DFT results

GdNiSn2 (Pnma); r2SCAN (remark: the magnetic order is undecided); largest atomic moment 7.14 μB; magnetisation 0.32 T; size of the spin polarisation at Fermi level 3 %; lead of parallel spins over the best other order -10 meV per magnetic atom
BaMgAl4CSe6 (F-43m); r2SCAN; energy of formation -1.20 eV/atom
BiCoS (#198), (210) surface plane, no spin; r2SCAN+rVV10; surface energy 1.01 J/m2
Ag7CmNbV7O8F32 (P1); r2SCAN; density 4.92 g/cm³; energy above competing phases 28 meV/atom; cohesive energy 4.67 eV/atom
Ru<sub>2</sub>VSi (#225), elements: metals; r2SCAN; energy of the cheapest swap of two unlike atoms 0.85 eV
Mn<sub>2</sub>Fe<sub>3</sub>Co<sub>4</sub>Pd<sub>9</sub> (#123), (001) surface plane; r2SCAN; surface energy 1.64 J/m2
Ti<sub>9</sub>Pt<sub>7</sub>N<sub>2</sub> (#221); r2SCAN; volume 14.4 Å³/atom
Li<sub>2</sub>SnV<sub>2</sub>O<sub>6</sub> (#62), element: V; PBEsol+U+V; mean U by linear response 5.99 eV; mean V to the ligands by linear response 1.05 eV; d share of the valence-band top by PBEsol+U+V 46 %
Co<sub>4</sub>Zn<sub>2</sub>N (#65); r2SCAN; volume 10.7 Å³/atom
SnCaN2 (P63/mmc); an estimate of Ce³⁺'s light (r2SCAN+U ΔSCF and a learned potential's force constants); estimated Stokes shift of Ce³⁺ 0.22 eV; estimated width of each of Ce³⁺'s two emission bands at 300 K 210 meV
ordered Hf<sub>0.5</sub>Ti<sub>0.5</sub>N (#166), compare: mixture; BEEF-vdW against the same mixture relaxed again; energy in BEEF-vdW above the mixture of its competing phases 34 meV per atom
KScZrO4 (P-421m); HSE06; theoretical least direct gap 4.98 eV